DFT results

We ran MACE-MPA-0 (machine-learned potential) on MnCu4ZnGaSn (P4/mmm) and found that its frequency of the lowest Γ-point optical mode (negative values denote imaginary frequencies) is -62.73 cm-1.
We ran HSE06+D3 on AlS2 (P-1, triclinic) and found that its theoretical energy band gap is 2.51 eV.
We ran G0W0+BSE on HfGeN2O (Cc, monoclinic) (biaxially strained by -1.5% in the (001) plane) and found that its refractive index n at 589 nm with electron-hole interaction is 2.166.
We ran r2SCAN+D3(BJ) on YIn2BiTe6 (Cm, monoclinic) and found that its density is 6.373 g cm⁻³, its ⟨dNN⟩ is 2.938 angstrom, its unit cell dimension a is 21.16 angstrom, its b lattice parameter is 4.273 angstrom, its lattice constant c is 7.563 angstrom and its ∠(a, c) of the conventional cell is 99.71 degrees.
We ran r2SCAN+D3(BJ) on ordered Ti0.25Zr0.75SSe (P3m1, trigonal) (keeping the TiW3S4Se4 lattice) and found that its near-Fermi-level density of states (DOS, window half-width ≈ 0.4 eV) is 0.372 states/eV per atom, its elastic stiffness c11 is 80.40 GPa, its elastic stiffness c12 is 171.8 GPa, its elastic stiffness c13 is 25.45 GPa, its elastic stiffness c33 is 84.60 GPa and its elastic stiffness c44 is -1.28 GPa.
When CrZrGe (I4/mmm, tetragonal) is calculated with MACE-MPA-0 (machine-learned potential) (remark: not the ground state), the elastic stiffness c44 is 68.01 GPa and the ν_VRH is 0.265.
When A15 RhCr3 (biaxially strained by +0.5% in the (001) plane) is calculated with r2SCAN-L, the near-Fermi-level density of states (DOS, window half-width ≈ 0.2 eV) is 1.663 states/eV per atom, the E(ε) − E(0) is 0.848 meV atom⁻¹ and the mean biaxial stress (tension positive) is 2.339 GPa.
When Ir4Fe5 (I4/mmm, tetragonal) ([110]–[001] shear strain: +2.4%) is calculated with DFT-HSE06 (remark: not the ground state), the near-Fermi-level density of states (DOS, window half-width ≈ 0.2 eV) is 0.422 states/eV per atom, the DOS spin polarization near EF is 7.61 % and the largest on-site spin moment is 3.253 μB.